Within DFT-PBEsol, wurtzite AlN co-doped with Mg (8.33% of cation sites) and Ta (4.17% of cation sites) (0 GPa, Al42Mg4Ta2N48 quasirandom supercell, single configuration, one polar domain) (remark: not checked against measurements) is found to have a piezoelectric constant e33 of 1.78 C/m², a piezoelectric constant e31 of -0.63 C/m², a piezoelectric constant e15 of -0.32 C/m² and a piezoelectric constant e31,f of a clamped film of -1.30 C/m².

indium-doped wurtzite Ga0.75Sc0.25N (16.7% of cation sites) (0 GPa, Ga28Sc12In8N48 quasirandom supercell, single configuration, one polar domain) was studied in DFT-PBEsol (remark: not checked against measurements), where its piezoelectric constant e33 equals 1.44 C/m², its piezoelectric constant e31 equals -0.53 C/m², its piezoelectric constant e15 equals -0.29 C/m² and its piezoelectric constant e31,f of a clamped film equals -1.21 C/m².

Within r²SCAN+rVV10, polar orthorhombic HfO2 (space group Pca2_1) with 3.12% of the cations replaced by Ba and 6.25% by Nb (stress-free, one Hf29Nb2BaO64 SQS, monodomain, 1 = long axis, 3 = polarization direction with fluorite as the nonpolar reference) (remark: not checked against measurements) is found to have a piezoelectric constant e33 of -1.50 C/m², a piezoelectric constant e31 of -1.92 C/m², a piezoelectric constant e32 of -1.57 C/m², a piezoelectric constant e15 of -0.22 C/m² and a piezoelectric constant e24 of 0.76 C/m².

Within DFT-PBEsol, wurtzite GaN with Y on 33.3% of the cation sites ((0001) film at -2% biaxial strain, one quasi-random Ga32Y16N48 cell, single domain) (remark: not checked against measurements) is found to have a piezoelectric constant e33 of 1.31 C/m², a piezoelectric constant e31 of -0.74 C/m², a piezoelectric constant e15 of -0.55 C/m² and a piezoelectric constant e31,f of a clamped film of -1.42 C/m².

Within DFT (LDA), w-Al0.67Sc0.33N:(Be,O) with Be substituting 4.17% of cations and O substituting 4.17% of anions (0 GPa, Al30Sc16Be2N46O2 quasirandom supercell, single configuration, one polar domain) (remark: not checked against measurements) is found to have a piezoelectric constant e33 of 3.03 C/m², a piezoelectric constant e31 of -0.67 C/m², a piezoelectric constant e15 of -0.22 C/m² and a piezoelectric constant e31,f of a clamped film of -2.88 C/m².

Within DFT (LDA), polar orthorhombic (Pca21) ZrO2 with Ca on 3.12% of the cation sites and compensating vacancies on 1.56% of the O sites ((001) film at +1% biaxial strain, one quasi-random Zr31CaO63 cell, single domain, axis 1 the long one and 3 along the polarization as counted from fluorite) (remark: not checked against measurements) is found to have a piezoelectric constant e33 of -1.87 C/m², a piezoelectric constant e31 of -1.30 C/m², a piezoelectric constant e32 of -1.71 C/m², a piezoelectric constant e15 of -0.24 C/m² and a piezoelectric constant e24 of 0.67 C/m².

Within DFT-r2SCAN, polar orthorhombic (Pca21) ZrO2 with Al on 12.5% of the cation sites and compensating vacancies on 3.12% of the O sites, with the dopants filling adjacent cation planes in turn, normal to the polar phase's b axis (stress-free Zr28Al4O62 cell, monodomain, 1 = long axis, 3 = polarization direction with fluorite as the nonpolar reference) (remark: not checked against measurements; the polar phase is strongly distorted) is found to have a piezoelectric constant e33 of -0.52 C/m², a piezoelectric constant e31 of 0.04 C/m², a piezoelectric constant e32 of -0.84 C/m², a piezoelectric constant e15 of -0.12 C/m² and a piezoelectric constant e24 of 1.11 C/m².

Within DFT-r2SCAN, lutetium-doped wurtzite AlN (16.7% of cation sites) ((0001)-oriented film at 0% biaxial strain, single Al40Lu8N48 special quasirandom structure, monodomain) (remark: not checked against measurements) is found to have a piezoelectric constant e33 of 1.80 C/m², a piezoelectric constant e31 of -0.67 C/m², a piezoelectric constant e15 of -0.30 C/m² and a piezoelectric constant e31,f of a clamped film of -1.41 C/m².

polar o-ZrO2 with 6.25% of the cations replaced by Ga and 1.56% of the O sites left vacant as compensation ((111) layer strained biaxially by +2%, random alloy modelled by a single Zr30Ga2O63 SQS, no domain walls, long axis as 1 and polarization direction as 3, fluorite taken as the nonpolar reference) was studied in DFT-r2SCAN (remark: not checked against measurements; the polar phase is strongly distorted), where its piezoelectric constant e33 equals -1.70 C/m², its piezoelectric constant e31 equals -3.20 C/m², its piezoelectric constant e32 equals -3.06 C/m², its piezoelectric constant e15 equals -0.40 C/m² and its piezoelectric constant e24 equals 0.98 C/m².

polar o-Hf0.5Zr0.5O2 with 12.5% of the cations replaced by Y and 3.12% of the O sites left vacant as compensation ((001) layer strained biaxially by +2%, random alloy modelled by a single Hf14Zr14Y4O62 SQS, no domain walls, long axis as 1 and polarization direction as 3, fluorite taken as the nonpolar reference) was studied in DFT-PBEsol (remark: not checked against measurements), where its piezoelectric constant e33 equals -1.55 C/m², its piezoelectric constant e31 equals -1.93 C/m², its piezoelectric constant e32 equals -1.49 C/m², its piezoelectric constant e15 equals -0.26 C/m² and its piezoelectric constant e24 equals 0.50 C/m².

Within DFT (LDA), polar o-HfO2 with 6.25% of the cations replaced by Sc and 1.56% of the O sites left vacant as compensation ((111) layer strained biaxially by +3%, random alloy modelled by a single Hf30Sc2O63 SQS, no domain walls, long axis as 1 and polarization direction as 3, fluorite taken as the nonpolar reference) (remark: not checked against measurements; functionals disagree widely) is found to have a piezoelectric constant e33 of -1.46 C/m².

yttrium-doped wurtzite AlN (33.3% of cation sites) ((0001)-oriented film at +2% biaxial strain, single Al32Y16N48 special quasirandom structure, monodomain) was studied in DFT (LDA) (remark: not checked against measurements), where its piezoelectric constant e33 equals 2.63 C/m², its piezoelectric constant e31 equals -0.74 C/m², its piezoelectric constant e15 equals -0.29 C/m² and its piezoelectric constant e31,f of a clamped film equals -2.32 C/m².

Within DFT-PBEsol, cation-deficient wurtzite Al0.75Sc0.25N with 2.08% of cation sites vacant to compensate Hf on 6.25% of cation sites ((0001)-oriented film at -3% biaxial strain, single Al32Sc12Hf3N48 special quasirandom structure, monodomain) (remark: not checked against measurements) is found to have a piezoelectric constant e33 of 1.97 C/m², a piezoelectric constant e31 of -0.78 C/m², a piezoelectric constant e15 of -0.46 C/m² and a piezoelectric constant e31,f of a clamped film of -1.83 C/m².

polar o-Hf0.5Zr0.5O2 with 12.5% of the cations replaced by Sc and 3.12% of the O sites left vacant as compensation ((111) layer strained biaxially by -2%, random alloy modelled by a single Hf14Zr14Sc4O62 SQS, no domain walls, long axis as 1 and polarization direction as 3, fluorite taken as the nonpolar reference) was studied in DFT (LDA) (remark: not checked against measurements; the polar phase is strongly distorted; functionals disagree widely), where its piezoelectric constant e33 equals -0.46 C/m².

Within DFT-PBEsol, polar orthorhombic Hf0.5Zr0.5O2 whose cation sites are 6.25% Al and 3.12% Ce, with 1.56% of the O sites vacant to compensate (stress-free, one Zr15Hf14Al2CeO63 SQS, monodomain, 1 = long axis, 3 = polarization direction with fluorite as the nonpolar reference) (remark: not checked against measurements) is found to have a piezoelectric constant e33 of -1.73 C/m², a piezoelectric constant e31 of -1.34 C/m², a piezoelectric constant e32 of -1.61 C/m², a piezoelectric constant e15 of -0.16 C/m² and a piezoelectric constant e24 of 0.82 C/m².

wurtzite GaN with La on 4.17% of the cation sites (stress-free, one quasi-random Ga46La2N48 cell, single domain) was studied in DFT-PBEsol (remark: not checked against measurements), where its piezoelectric constant e33 equals 0.83 C/m², its piezoelectric constant e31 equals -0.45 C/m², its piezoelectric constant e15 equals -0.35 C/m² and its piezoelectric constant e31,f of a clamped film equals -0.69 C/m².

polar o-HfO2 with 6.25% of the cations replaced by Mn and 3.12% of the O sites left vacant as compensation (stress-free, one Hf30Mn2O62 SQS, monodomain, 1 = long axis, 3 = polarization direction with fluorite as the nonpolar reference) was studied in DFT-HSE06 (remark: not checked against measurements), where its piezoelectric constant e33 equals -1.05 C/m², its piezoelectric constant e31 equals -1.61 C/m², its piezoelectric constant e32 equals -1.35 C/m², its piezoelectric constant e15 equals -0.27 C/m² and its piezoelectric constant e24 equals 0.43 C/m².

polar orthorhombic (Pca21) HfO2 with uncompensated vacancies on 1.56% of the O sites ((001) film at +2% biaxial strain, Hf32O63 cell, single domain, axis 1 the long one and 3 along the polarization as counted from fluorite) was studied in r²SCAN+rVV10 (remark: not checked against measurements), where its piezoelectric constant e33 equals -2.13 C/m², its piezoelectric constant e31 equals -2.66 C/m², its piezoelectric constant e32 equals -1.72 C/m², its piezoelectric constant e15 equals -0.51 C/m² and its piezoelectric constant e24 equals 0.46 C/m².

scandium-doped wurtzite AlN (41.7% of cation sites) with dopants only in alternate basal planes (monodomain state, Al28Sc20N48 cell at its equilibrium lattice parameters) was studied in DFT-PBEsol, where its piezoelectric constant e33 equals 2.17 C/m², its piezoelectric constant e31 equals -0.62 C/m², its piezoelectric constant e15 equals -0.30 C/m² and its piezoelectric constant e31,f of a clamped film equals -2.13 C/m².

indium-doped wurtzite AlN (8.33% of cation sites) (0 GPa, Al44In4N48 quasirandom supercell, single configuration, one polar domain) was studied in DFT-HSE06 (remark: not checked against measurements), where its piezoelectric constant e33 equals 1.45 C/m², its piezoelectric constant e31 equals -0.60 C/m², its piezoelectric constant e15 equals -0.34 C/m² and its piezoelectric constant e31,f of a clamped film equals -1.02 C/m².

cerium-doped ZrO2 in the polar Pca2_1 phase, Ce on 6.25% of cation sites ((111) layer strained biaxially by -2%, random alloy modelled by a single Zr30Ce2O64 SQS, no domain walls, long axis as 1 and polarization direction as 3, fluorite taken as the nonpolar reference) was studied in DFT-r2SCAN (remark: not checked against measurements), where its piezoelectric constant e33 equals -2.00 C/m², its piezoelectric constant e31 equals -1.44 C/m², its piezoelectric constant e32 equals -2.02 C/m², its piezoelectric constant e15 equals -0.15 C/m² and its piezoelectric constant e24 equals 0.80 C/m².

Within DFT (LDA), polar orthorhombic (Pca21) HfO2 with Mg on 3.12% of the cation sites and compensating vacancies on 1.56% of the O sites ((111) film at +1% biaxial strain, one quasi-random Hf31MgO63 cell, single domain, axis 1 the long one and 3 along the polarization as counted from fluorite) (remark: not checked against measurements) is found to have a piezoelectric constant e33 of -1.23 C/m², a piezoelectric constant e31 of -1.33 C/m², a piezoelectric constant e32 of -1.33 C/m², a piezoelectric constant e15 of -0.20 C/m² and a piezoelectric constant e24 of 0.70 C/m².

Within DFT-PBEsol, wurtzite AlN co-doped with Mg (8.33% of cation sites) and Hf (8.33% of cation sites) ((0001)-oriented film at -2% biaxial strain, single Al40Mg4Hf4N48 special quasirandom structure, monodomain) (remark: not checked against measurements) is found to have a piezoelectric constant e33 of 1.54 C/m², a piezoelectric constant e31 of -0.78 C/m², a piezoelectric constant e15 of -0.48 C/m² and a piezoelectric constant e31,f of a clamped film of -1.33 C/m².

Within DFT-r2SCAN, antimony-doped wurtzite AlN (4.17% of cation sites) (0 GPa, Al46Sb2N48 quasirandom supercell, single configuration, one polar domain) (remark: not checked against measurements) is found to have a piezoelectric constant e33 of 1.02 C/m², a piezoelectric constant e31 of -0.47 C/m², a piezoelectric constant e15 of -0.17 C/m² and a piezoelectric constant e31,f of a clamped film of -0.76 C/m².

polar o-phase (Pca21) Hf0.5Zr0.5O2 containing uncompensated O vacancies at a site concentration of 1.56% ((001) layer strained biaxially by +2%, random alloy modelled by a single Hf16Zr16O63 SQS, no domain walls, long axis as 1 and polarization direction as 3, fluorite taken as the nonpolar reference) was studied in r²SCAN+rVV10 (remark: not checked against measurements), where its piezoelectric constant e33 equals -2.32 C/m², its piezoelectric constant e31 equals -2.74 C/m², its piezoelectric constant e32 equals -1.93 C/m², its piezoelectric constant e15 equals -0.51 C/m² and its piezoelectric constant e24 equals 0.51 C/m².

Within DFT-HSE06, wurtzite Al0.67Sc0.33N co-doped with Mg (4.17% of cation sites) and Ti (4.17% of cation sites) (0 GPa, Al28Sc16Ti2Mg2N48 quasirandom supercell, single configuration, one polar domain) (remark: not checked against measurements) is found to have a piezoelectric constant e33 of 2.70 C/m², a piezoelectric constant e31 of -0.69 C/m², a piezoelectric constant e15 of -0.21 C/m² and a piezoelectric constant e31,f of a clamped film of -2.61 C/m².

Within DFT (LDA), polar o-HfO2 with 12.5% of the cations replaced by Yb and 3.12% of the O sites left vacant as compensation (stress-free, one Hf28Yb4O62 SQS, monodomain, 1 = long axis, 3 = polarization direction with fluorite as the nonpolar reference) (remark: not checked against measurements) is found to have a piezoelectric constant e33 of -0.74 C/m², a piezoelectric constant e31 of 0.39 C/m², a piezoelectric constant e32 of -0.95 C/m², a piezoelectric constant e15 of 0.34 C/m² and a piezoelectric constant e24 of 0.81 C/m².

wurtzite AlN with Gd on 25% of the cation sites (stress-free, one quasi-random Al36Gd12N48 cell, single domain) was studied in DFT-PBEsol (remark: not checked against measurements), where its piezoelectric constant e33 equals 1.83 C/m², its piezoelectric constant e31 equals -0.74 C/m², its piezoelectric constant e15 equals -0.44 C/m² and its piezoelectric constant e31,f of a clamped film equals -1.57 C/m².

polar orthorhombic (Pca21) HfO2 with Ce on 6.25% of the cation sites (stress-free, one quasi-random Hf30Ce2O64 cell, single domain, axis 1 the long one and 3 along the polarization as counted from fluorite) was studied in DFT (LDA) (remark: not checked against measurements), where its piezoelectric constant e33 equals -1.56 C/m², its piezoelectric constant e31 equals -1.22 C/m², its piezoelectric constant e32 equals -1.37 C/m², its piezoelectric constant e15 equals -0.12 C/m² and its piezoelectric constant e24 equals 0.72 C/m².

wurtzite Al0.75Sc0.25N with Y on 8.33% of the cation sites ((0001) film at -3% biaxial strain, one quasi-random Al32Sc12Y4N48 cell, single domain) was studied in DFT (LDA) (remark: not checked against measurements), where its piezoelectric constant e33 equals 1.80 C/m², its piezoelectric constant e31 equals -0.83 C/m², its piezoelectric constant e15 equals -0.57 C/m² and its piezoelectric constant e31,f of a clamped film equals -1.76 C/m².

polar o-phase (Pca21) ZrO2 containing uncompensated O vacancies at a site concentration of 1.56% (monodomain (111) epilayer, biaxial strain ε_∥ = -2%, Zr32O63 cell, longest lattice axis as 1, direction of P from the fluorite parent as 3) was studied in DFT (LDA) (remark: not checked against measurements), where its piezoelectric constant e33 equals -2.65 C/m², its piezoelectric constant e31 equals -0.96 C/m², its piezoelectric constant e32 equals -1.91 C/m², its piezoelectric constant e15 equals -0.10 C/m² and its piezoelectric constant e24 equals 0.78 C/m².

boron-doped wurtzite AlN (16.7% of cation sites) with dopants only in alternate basal planes (monodomain state, Al40B8N48 cell at its equilibrium lattice parameters) was studied in DFT-PBEsol (remark: not checked against measurements), where its piezoelectric constant e33 equals 1.64 C/m², its piezoelectric constant e31 equals -0.47 C/m², its piezoelectric constant e15 equals -0.28 C/m² and its piezoelectric constant e31,f of a clamped film equals -0.96 C/m².